First-principles data

[r2SCAN] (110)-oriented tetragonal CsCuO surface (I4/mmm): specific surface energy = 0.2 J/m²
[r2SCAN+rVV10] (010)-oriented orthorhombic Zr3O3N2 surface (Cmcm): specific surface energy = 1.4 J/m²
[r2SCAN] (111)-oriented monoclinic Ca6Al2O surface (C2/m) (remark: perhaps lowered by a distortion): specific surface energy = 0.6 J/m²
[r2SCAN+rVV10] (13-3)-oriented monoclinic Cd3Se2S surface (Cc): specific surface energy = 0.5 J/m²
[r2SCAN] (01-1)-oriented triclinic Ba2Ru7O18 surface (P-1): specific surface energy = 1.1 J/m²
[r2SCAN+rVV10] (0001)-oriented rhombohedral InSnSe surface (R-3m): specific surface energy = 0.1 J/m²
[r2SCAN] (001)-oriented monoclinic Cu2MgGeSeS3 surface (Cm) (remark: may be polar): specific surface energy = 1.1 J/m²
[r2SCAN+rVV10] GeH3Cl (Cmc21), (011) surface: specific surface energy = 0.2 J/m²